* In2Cu2TeS3 (C2): AMSET without the carriers' screening of phonons (r²SCAN's bands fitted to HSE06's, with spin-orbit coupling) electron mobility at 600 K (AMSET) 280 cm²/Vs, AMSET-predicted Seebeck coefficient α at 600 K for 10¹⁹ cm⁻³ electron doping -161 μV K⁻¹, electron mobility μe at 600 K along the second-highest-mobility axis (AMSET) 285 cm²/Vs, 1/τ_POP (electrons, pure crystal, 600 K) 35.5 per ps, polar optical phonon (POP) fraction of intrinsic electron scattering at 600 K 94 %, AMSET n-type conductivity at 600 K for n = 10¹⁹ cm⁻³ 303 S/cm